First-principles data

hybrid DFT (HSE06) gives SrLaI4 (space group C2/c) a calculated energy gap of 0.0 eV.
hybrid DFT (HSE06) gives Ag4O8Pd3Zn (space group C2/m, monoclinic) a calculated energy gap of 0.0 eV.
DFT (r2SCAN) gives LaCo4Ge2 (space group P42/mnm) a calculated energy gap of 0.0 eV.
DFT (r2SCAN) gives ScIrPdSn (space group F-43m) a calculated energy gap of 0.0 eV.